scalar-relativistic r2SCAN run on O + Pb system (two neutral atoms in free space), screened-to-unscreened ratio of the internuclear potential, for the lowest state found (remark: not checked against measurements; lacks spin-orbit coupling, which matters here) finished: screening function (1.5 Å apart) = 0.000124, screening function (1.6 Å apart) = -0.000387, screening function (1.8 Å apart) = -0.000911
scalar-relativistic r2SCAN run on an isolated pair of neutral Mg and Al atoms, lowest electronic state found, the interaction energy over the bare nuclei's repulsion (remark: not checked against measurements) finished: screening function (1.4 Å apart) = 0.00758, screening function (1.5 Å apart) = 0.00611, screening function (1.6 Å apart) = 0.00485, screening function (1.8 Å apart) = 0.00286, screening function (2 Å apart) = 0.00153, screening function (2.2 Å apart) = 0.000516
scalar-relativistic r2SCAN run on Ne + Pb system (two neutral atoms in free space), screened-to-unscreened ratio of the internuclear potential, for the lowest state found (remark: not checked against measurements) finished: screening function (0.25 Å apart) = 0.167, screening function (0.3 Å apart) = 0.129, screening function (0.35 Å apart) = 0.102, screening function (0.4 Å apart) = 0.0818, screening function (0.45 Å apart) = 0.0663, screening function (0.5 Å apart) = 0.0539
scalar-relativistic r2SCAN run on Ni + Br system (two neutral atoms in free space), screened-to-unscreened ratio of the internuclear potential, for the lowest state found (remark: not checked against measurements) finished: screening function (2 Å apart) = -0.000458
scalar-relativistic r2SCAN run on isolated system of two neutral selenium atoms, screened-to-unscreened ratio of the internuclear potential, for the lowest state found (remark: not checked against measurements) finished: screening function (0.6 Å apart) = 0.0378, screening function (0.7 Å apart) = 0.0244, screening function (0.8 Å apart) = 0.0162, screening function (0.9 Å apart) = 0.0112, screening function (1 Å apart) = 0.00796, screening function (1.1 Å apart) = 0.00569
scalar-relativistic r2SCAN run on K + Te system (two neutral atoms in free space), screened-to-unscreened ratio of the internuclear potential, for the lowest state found (remark: not checked against measurements) finished: screening function (1.2 Å apart) = 0.00710, screening function (1.3 Å apart) = 0.00526, screening function (1.4 Å apart) = 0.00388, screening function (1.5 Å apart) = 0.00286, screening function (1.6 Å apart) = 0.00212, screening function (1.8 Å apart) = 0.00114
scalar-relativistic r2SCAN run on an isolated pair of neutral Al and Au atoms, lowest electronic state found, the interaction energy over the bare nuclei's repulsion (remark: not checked against measurements) finished: screening function (1.2 Å apart) = 0.00394, screening function (1.3 Å apart) = 0.00264, screening function (1.4 Å apart) = 0.00172, screening function (1.5 Å apart) = 0.00105, screening function (1.6 Å apart) = 0.000564, screening function (1.8 Å apart) = -4.94e-05
scalar-relativistic r2SCAN run on In + Os system (two neutral atoms in free space), screened-to-unscreened ratio of the internuclear potential, for the lowest state found (remark: not checked against measurements) finished: screening function (0.9 Å apart) = 0.00757, screening function (1 Å apart) = 0.00529
scalar-relativistic r2SCAN run on B + Sn system (two neutral atoms in free space), screened-to-unscreened ratio of the internuclear potential, for the lowest state found (remark: not checked against measurements) finished: screening function (0.9 Å apart) = 0.0180, screening function (1 Å apart) = 0.0129, screening function (1.1 Å apart) = 0.00932, screening function (1.2 Å apart) = 0.00658, screening function (1.3 Å apart) = 0.00447, screening function (1.4 Å apart) = 0.00282
scalar-relativistic r2SCAN run on Ga + Pt system (two neutral atoms in free space), screened-to-unscreened ratio of the internuclear potential, for the lowest state found (remark: not checked against measurements; lacks spin-orbit coupling, which matters here) finished: screening function (1 Å apart) = 0.00529, screening function (1.1 Å apart) = 0.00365, screening function (1.2 Å apart) = 0.00246, screening function (1.3 Å apart) = 0.00162, screening function (1.4 Å apart) = 0.00102, screening function (1.5 Å apart) = 0.000607
scalar-relativistic r2SCAN run on isolated system of two neutral cadmium atoms, screened-to-unscreened ratio of the internuclear potential, for the lowest state found (remark: not checked against measurements) finished: screening function (0.35 Å apart) = 0.0933, screening function (0.4 Å apart) = 0.0736, screening function (0.45 Å apart) = 0.0598, screening function (0.5 Å apart) = 0.0495, screening function (0.6 Å apart) = 0.0339, screening function (0.7 Å apart) = 0.0227
scalar-relativistic r2SCAN run on an isolated pair of neutral Li and Ne atoms, lowest electronic state found, the interaction energy over the bare nuclei's repulsion (remark: not checked against measurements) finished: screening function (2 Å apart) = 0.000830, screening function (2.2 Å apart) = 0.000677, screening function (2.4 Å apart) = 0.000564, screening function (2.6 Å apart) = 0.000452, screening function (2.8 Å apart) = 0.000335
scalar-relativistic r2SCAN run on Se + Y system (two neutral atoms in free space), screened-to-unscreened ratio of the internuclear potential, for the lowest state found (remark: not checked against measurements) finished: screening function (1.3 Å apart) = 0.00339, screening function (1.4 Å apart) = 0.00241, screening function (1.5 Å apart) = 0.00169, screening function (1.6 Å apart) = 0.00107, screening function (1.8 Å apart) = 0.000223, screening function (2 Å apart) = -0.000266
scalar-relativistic r2SCAN run on B + Ne system (two neutral atoms in free space), screened-to-unscreened ratio of the internuclear potential, for the lowest state found (remark: not checked against measurements) finished: screening function (0.05 Å apart) = 0.720, screening function (0.07 Å apart) = 0.646, screening function (0.1 Å apart) = 0.554, screening function (0.125 Å apart) = 0.489, screening function (0.15 Å apart) = 0.431, screening function (0.2 Å apart) = 0.340
scalar-relativistic r2SCAN run on an isolated pair of neutral Ni and Te atoms, lowest electronic state found, the interaction energy over the bare nuclei's repulsion (remark: not checked against measurements) finished: screening function (1.3 Å apart) = 0.00231, screening function (1.4 Å apart) = 0.00149, screening function (1.5 Å apart) = 0.000917, screening function (1.6 Å apart) = 0.000507, screening function (1.8 Å apart) = 1.18e-05, screening function (2 Å apart) = -0.000224
scalar-relativistic r2SCAN run on Mg + Se system (two neutral atoms in free space), screened-to-unscreened ratio of the internuclear potential, for the lowest state found (remark: not checked against measurements) finished: screening function (1.1 Å apart) = 0.00848, screening function (1.2 Å apart) = 0.00629, screening function (1.3 Å apart) = 0.00462, screening function (1.4 Å apart) = 0.00327, screening function (1.5 Å apart) = 0.00218, screening function (1.6 Å apart) = 0.00131